{"formula": "Cu3VSeS3", "sg": "R3m", "xc": "r2SCAN shifted to the HSE06 gap", "n(0)": 2.71, "ion-clamped dielectric constant": 7.34, "589 nm refractive index": 3.14, "zero-frequency electronic birefringence Δn(0)": 0.039, "birefringence (λ = 589 nm)": 0.059, "energy at which direct absorption first reaches 1 per micrometre [eV]": 2.46}
{"formula": "La2MoTe3O12", "sg": "Pnma", "xc": "r2SCAN shifted to the HSE06 gap", "n(0)": 2.00, "ion-clamped dielectric constant": 4.00, "589 nm refractive index": 2.05, "zero-frequency electronic birefringence Δn(0)": 0.011, "birefringence (λ = 589 nm)": 0.011, "V_d": 28}